First-principles data

Crystal  Theory  Remark  Ea from the adsorbed reactant [eV]
decomposition of surface-bound CH3CNHCH to surface-bound CH3CNHC and hydrogen adatom on Ru(10-15)  RPBE//rev-vdW-DF2  -  0.34
decomposition step of surface-bound cyclic C(CH2CH3)CH2CH2CH2CH2CH2 to cyclic C(CH2CH3)CH2CH2CH2CH2CH plus adsorbed H on Mo(111)  rev-vdW-DF2  this method missed its lab check  0.26